At the GGA-PBEsol level, the (110) surface of InGa2Sb3 (Cmc21) (13.0 Å film) shows a CBM depth below vacuum of 3.88 eV.
According to GGA-PBEsol, Y$_{6}$Al$_{2}$O (Fm$\bar{3}$m) has a ν$_{H}$ of 0.242.